Computed values

HSE06 run on Ti2Cu3Al in P63/mmc, neutral Ti vacancy, 36-atom cell finished: density of states within about 0.4 eV of the Fermi level = 0.436 states/eV per atom, spin polarisation near the Fermi level = 2.04 %, net spin moment of the cell = 17.22 μB, largest spin moment on one atom = 1.320 μB
PBEsol run on TaWIr₆ intermetallic in #187, Hᵢ×, 24-atom cell finished: density of states within about 0.4 eV of the Fermi level = 0.448 states/eV per atom
r2SCAN run on Pd3In in Pm-3m, Pt substituting for In, 25% Pt finished: density of states within about 0.4 eV of the Fermi level = 0.846 states/eV per atom
HSE06 run on lanthanum palladium zinc germanide LaPdZnGe₂ in #119 finished: density of states within about 0.4 eV of the Fermi level = 0.200 states/eV per atom
PBEsol run on LaScAl₂ intermetallic in #225 finished: density of states within about 0.4 eV of the Fermi level = 0.510 states/eV per atom
rVV10 run on yttrium bismuth oxide Y₂BiO₂ in #139, Ta_Bi, 1 in 5 finished: density of states within about 0.4 eV of the Fermi level = 0.377 states/eV per atom
PBEsol run on WPt₆Ni intermetallic in #123 finished: density of states within about 0.4 eV of the Fermi level = 1.057 states/eV per atom
revTPSS run on Be12W in I4/mmm finished: density of states within about 0.4 eV of the Fermi level = 0.150 states/eV per atom
r²SCAN+D3(BJ) run on YbPb in P4/mmm (remark: doubtful) finished: density of states within about 0.4 eV of the Fermi level = 0.370 states/eV per atom
optB88-vdW run on Ba3YNb2O9 in P-3m1 finished: density of states within about 0.4 eV of the Fermi level = 0.221 states/eV per atom
PBEsol run on TaNb2Si2 in P4/mbm, neutral Nb vacancy, 30-atom cell finished: density of states within about 0.4 eV of the Fermi level = 0.449 states/eV per atom
PBEsol run on magnesium palladium antimonide Mg₂Pd₃Sb in #12 finished: density of states within about 0.4 eV of the Fermi level = 0.344 states/eV per atom
r²SCAN+SOC run on La8AsTe4S3 in R-3m, neutral As interstitial, 32-atom cell finished: density of states within about 0.4 eV of the Fermi level = 0.431 states/eV per atom
PBEsol run on zirconium niobium nitride ZrNb₂N₃ in #187, S_N (site 1 of 3), 1 in 24 finished: density of states within about 0.4 eV of the Fermi level = 0.309 states/eV per atom
rVV10 run on W2Mo4C5Si in P3m1 finished: density of states within about 0.4 eV of the Fermi level = 0.345 states/eV per atom
HSE06 run on Mo₃Ge₄Si₂ in #12 finished: density of states within about 0.4 eV of the Fermi level = 0.084 states/eV per atom